| Formula | Space group | Case | Method | Electron affinity (EA) [eV] |
|---|---|---|---|---|
| CdZn$_{3}$Se$_{2}$Te$_{2}$ (11$\bar{2}$0) surface | P3m1 | 6.3 Å thick film | r2SCAN meta-GGA | 3.46 |